Simulation summary

Calculations on rhombohedral barium aluminum tantalate in R$\bar{3}$m with r²SCAN yield an average volume per atom of 13.4 A^3/atom.
With r²SCAN, we obtain for tetragonal Au$_{4}$Sn$_{2}$BiSb in I4/mmm an average volume of gold atoms by Bader partitioning of 25.2 Å3, an average volume of tin atoms by Bader partitioning of 21.2 Å3, an average volume of bismuth atoms by Bader partitioning of 23.7 Å3 and an average volume of antimony atoms by Bader partitioning of 22.8 Å3.
With r²SCAN+U, we obtain for triclinic Li$_{7}$Ti$_{5}$O$_{12}$ in P1 a calculated E$_{g}$ of 0.54 eV.
With r²SCAN, we obtain for tetragonal Nb$_{2}$CrMn in P4/mmm a ρλ product along the least favorable axis of 11.0 ×10⁻¹⁶ Ω m² and a spin polarization P of the electric current of -32 %.